| Formula | Symmetry | System | Functional | Result |
|---|---|---|---|---|
| Sr2Zn4GaSi3 | P-4m2 | - | DFT-r2SCAN | C12 39.2 GPa |
| WAl5 | P6322 | n-type conduction | HSE06 + spin-orbit coupling | peak relaxation-time-normalized power factor at 300 K 0.13 ×10¹⁰ W/(m K² s); peak relaxation-time-normalized power factor at 600 K 0.29 ×10¹⁰ W/(m K² s) |